Simulation summary

- InAlP2 (P-4m2) with Cd on 12.5% of the Al sites (1.4×10²¹ cm⁻³), ordered alloy, periodic array of neutral dopants, at the undoped r2SCAN lattice, no spin-orbit coupling: TASK on r2SCAN geometries (remark: not checked against measurements) E_V(doped) − E_V(undoped) with the host cores aligned 0.127 eV, retained spectral weight at the valence band maximum (VBM) 91 %, cadmium character of the valence band edge 3.4 %, energy shift of the bottom of the conduction band on doping, with the cores of the host atoms lined up 0.103 eV, band-unfolding weight of the CBM state 95 %, Cd character of the CBM 1.8 %
- cubic ZnS:Br (F-43m) with Br_S on 3.12% of S sites, 8.0×10²⁰ cm⁻³, periodic neutral impurities, r2SCAN lattice of the undoped host, spin-orbit coupling neglected: r2SCAN (remark: not checked against measurements) E_V(doped) − E_V(undoped) with the host cores aligned -0.051 eV, retained spectral weight at the valence band maximum (VBM) 97 %, bromine character of the valence band edge 0.9 %, energy shift of the bottom of the conduction band on doping, with the cores of the host atoms lined up -0.063 eV, band-unfolding weight of the CBM state 99 %, Br character of the CBM 1.1 %